crystal, case, theory, remark, result
protonolysis reaction WBr3F2(g) + HF(g) → WBr2F3(g) + HBr(g), -, transition-state theory with Eckart tunneling on PW6B95-D3(BJ)//ωB97X-D3(BJ), "the same calculation in ωB97M-V missed its lab check on rates; overstated, as the saddle lies below the reactants; strong spin-orbit coupling is left out", log₁₀ of the second-order rate constant (cm³ molecule⁻¹ s⁻¹) in the infinite-pressure limit at 100 °C -12.2; log₁₀ of the second-order rate constant (cm³ molecule⁻¹ s⁻¹) in the infinite-pressure limit at 200 °C -12.4; log₁₀ of the second-order rate constant (cm³ molecule⁻¹ s⁻¹) in the infinite-pressure limit at 300 °C -12.5; log₁₀ of the second-order rate constant (cm³ molecule⁻¹ s⁻¹) in the infinite-pressure limit at 400 °C -12.6
gas-phase abstraction MoHCp(CO)3 + Cl → MoCp(CO)3 + HCl, -, transition-state theory with Eckart tunneling on r2SCAN-D4//ωB97X-D3(BJ), "not checked against measurements; in ωB97M-V at 300 °C it's limited by collisions, so only an upper bound; overstated, as the saddle lies below the reactants", log₁₀ of the second-order rate constant (cm³ molecule⁻¹ s⁻¹) in the infinite-pressure limit at 100 °C -9.4; log₁₀ of the second-order rate constant (cm³ molecule⁻¹ s⁻¹) in the infinite-pressure limit at 200 °C -9.4; log₁₀ of the second-order rate constant (cm³ molecule⁻¹ s⁻¹) in the infinite-pressure limit at 300 °C -9.3; log₁₀ of the second-order rate constant (cm³ molecule⁻¹ s⁻¹) in the infinite-pressure limit at 400 °C -9.3
bimolecular gas-phase exchange SiH3I + BH3 → SiH4 + BH2I, -, transition-state theory with Eckart tunneling on PBE0-D3(BJ)//ωB97X-D3(BJ), not checked against measurements, log₁₀ of the second-order rate constant (cm³ molecule⁻¹ s⁻¹) in the infinite-pressure limit at 100 °C -16.5; log₁₀ of the second-order rate constant (cm³ molecule⁻¹ s⁻¹) in the infinite-pressure limit at 200 °C -15.7; log₁₀ of the second-order rate constant (cm³ molecule⁻¹ s⁻¹) in the infinite-pressure limit at 300 °C -15.2; log₁₀ of the second-order rate constant (cm³ molecule⁻¹ s⁻¹) in the infinite-pressure limit at 400 °C -14.8
protonolysis reaction GeCl2I2(g) + HI(g) → GeClI3(g) + HCl(g), -, transition-state theory with Eckart tunneling on PBE0-D3(BJ)//ωB97X-D3(BJ), the same calculation in ωB97M-V missed its lab check on rates, log₁₀ of the second-order rate constant (cm³ molecule⁻¹ s⁻¹) in the infinite-pressure limit at 100 °C -30.0; log₁₀ of the second-order rate constant (cm³ molecule⁻¹ s⁻¹) in the infinite-pressure limit at 200 °C -26.5; log₁₀ of the second-order rate constant (cm³ molecule⁻¹ s⁻¹) in the infinite-pressure limit at 300 °C -24.3; log₁₀ of the second-order rate constant (cm³ molecule⁻¹ s⁻¹) in the infinite-pressure limit at 400 °C -22.7
vapor-phase reaction of the amidinate Ir(Me-amd)(CO) with H2O yielding IrH(Me-amd)(OH)(CO), "Me-amd: N,N'-dimethylacetamidinate", transition-state theory with Eckart tunneling on PBE0-D3(BJ)//ωB97X-D3(BJ), "the same calculation in ωB97M-V missed its lab check on rates; overstated, as the saddle lies below the reactants; may be far slower at low pressure", log₁₀ of the second-order rate constant (cm³ molecule⁻¹ s⁻¹) in the infinite-pressure limit at 100 °C -9.4; log₁₀ of the second-order rate constant (cm³ molecule⁻¹ s⁻¹) in the infinite-pressure limit at 200 °C -9.9; log₁₀ of the second-order rate constant (cm³ molecule⁻¹ s⁻¹) in the infinite-pressure limit at 300 °C -10.5; log₁₀ of the second-order rate constant (cm³ molecule⁻¹ s⁻¹) in the infinite-pressure limit at 400 °C -10.9
the gas-phase protolysis SiCl(CH3)2(NH2) + NH3 → SiCl(CH3)(NH2)2 + CH4, -, transition-state theory with Eckart tunneling on PW6B95-D3(BJ)//ωB97X-D3(BJ), the same calculation in ωB97M-V missed its lab check on rates, log₁₀ of the second-order rate constant (cm³ molecule⁻¹ s⁻¹) in the infinite-pressure limit at 100 °C -37.5; log₁₀ of the second-order rate constant (cm³ molecule⁻¹ s⁻¹) in the infinite-pressure limit at 200 °C -32.7; log₁₀ of the second-order rate constant (cm³ molecule⁻¹ s⁻¹) in the infinite-pressure limit at 300 °C -29.5; log₁₀ of the second-order rate constant (cm³ molecule⁻¹ s⁻¹) in the infinite-pressure limit at 400 °C -27.1
gas-phase oxidative addition NbHCp2 + H2O → NbH2Cp2(OH), -, transition-state theory with Eckart tunneling on r2SCAN-D4//ωB97X-D3(BJ), "the same calculation in ωB97M-V missed its lab check on rates; needs a change of spin, so may be far slower; may be far slower at low pressure", log10 of the HPL rate coefficient (cm³ molecule⁻¹ s⁻¹) on the singlet PES at 100 °C -15.7; log10 of the HPL rate coefficient (cm³ molecule⁻¹ s⁻¹) on the singlet PES at 200 °C -15.4; log10 of the HPL rate coefficient (cm³ molecule⁻¹ s⁻¹) on the singlet PES at 300 °C -15.1; log10 of the HPL rate coefficient (cm³ molecule⁻¹ s⁻¹) on the singlet PES at 400 °C -14.9
gas-phase abstraction Mo((CH3)3CN)2Cl2 + H → Mo((CH3)3CN)2Cl + HCl, -, transition-state theory with Eckart tunneling on PW6B95-D3(BJ)//ωB97X-D3(BJ), "not checked against measurements; overstated, as the saddle lies below the reactants", log₁₀ of the second-order rate constant (cm³ molecule⁻¹ s⁻¹) in the infinite-pressure limit at 100 °C -9.3; log₁₀ of the second-order rate constant (cm³ molecule⁻¹ s⁻¹) in the infinite-pressure limit at 200 °C -9.5; log₁₀ of the second-order rate constant (cm³ molecule⁻¹ s⁻¹) in the infinite-pressure limit at 300 °C -9.8; log₁₀ of the second-order rate constant (cm³ molecule⁻¹ s⁻¹) in the infinite-pressure limit at 400 °C -9.9
gas-phase abstraction Ti(CH3)2Cp2 + NH2 → Ti(CH2)(CH3)Cp2 + NH3, -, transition-state theory with Eckart tunneling on PBE0-D3(BJ)//ωB97X-D3(BJ), not checked against measurements, log₁₀ of the second-order rate constant (cm³ molecule⁻¹ s⁻¹) in the infinite-pressure limit at 100 °C -13.6; log₁₀ of the second-order rate constant (cm³ molecule⁻¹ s⁻¹) in the infinite-pressure limit at 200 °C -13.5; log₁₀ of the second-order rate constant (cm³ molecule⁻¹ s⁻¹) in the infinite-pressure limit at 300 °C -13.4; log₁₀ of the second-order rate constant (cm³ molecule⁻¹ s⁻¹) in the infinite-pressure limit at 400 °C -13.3
gas-phase abstraction MoH2(EtCp)2 + NH2 → MoH(EtCp)2 + NH3, -, transition-state theory with Eckart tunneling on PBE0-D3(BJ)//ωB97X-D3(BJ), "not checked against measurements; overstated, as the saddle lies below the reactants", log₁₀ of the second-order rate constant (cm³ molecule⁻¹ s⁻¹) in the infinite-pressure limit at 100 °C -11.5; log₁₀ of the second-order rate constant (cm³ molecule⁻¹ s⁻¹) in the infinite-pressure limit at 200 °C -11.8; log₁₀ of the second-order rate constant (cm³ molecule⁻¹ s⁻¹) in the infinite-pressure limit at 300 °C -12.0; log₁₀ of the second-order rate constant (cm³ molecule⁻¹ s⁻¹) in the infinite-pressure limit at 400 °C -12.1
gas-phase silylation reaction Al(N(CH3)2)3 + Si2H6 → Al(N(CH3)2)2(SiH3) + SiH3N(CH3)2, -, transition-state theory with Eckart tunneling on ωB97M-V//ωB97X-D3(BJ), not checked against measurements, log₁₀ of the second-order rate constant (cm³ molecule⁻¹ s⁻¹) in the infinite-pressure limit at 100 °C -22.9; log₁₀ of the second-order rate constant (cm³ molecule⁻¹ s⁻¹) in the infinite-pressure limit at 200 °C -21.3; log₁₀ of the second-order rate constant (cm³ molecule⁻¹ s⁻¹) in the infinite-pressure limit at 300 °C -20.2; log₁₀ of the second-order rate constant (cm³ molecule⁻¹ s⁻¹) in the infinite-pressure limit at 400 °C -19.4
gas-phase oxidative addition WCp2 + SiH4 → WH(SiH3)Cp2, -, transition-state theory with Eckart tunneling on r2SCAN-D4//ωB97X-D3(BJ), "the same calculation in ωB97M-V missed its lab check on rates; spin-contaminated; needs a change of spin, so may be far slower; another path, which needs no crossing of spins, may set the rate; may be far slower at low pressure; strong spin-orbit coupling is left out", log10 of the HPL rate coefficient (cm³ molecule⁻¹ s⁻¹) on the singlet PES at 100 °C -16.9; log10 of the HPL rate coefficient (cm³ molecule⁻¹ s⁻¹) on the singlet PES at 200 °C -15.9; log10 of the HPL rate coefficient (cm³ molecule⁻¹ s⁻¹) on the singlet PES at 300 °C -15.3; log10 of the HPL rate coefficient (cm³ molecule⁻¹ s⁻¹) on the singlet PES at 400 °C -14.8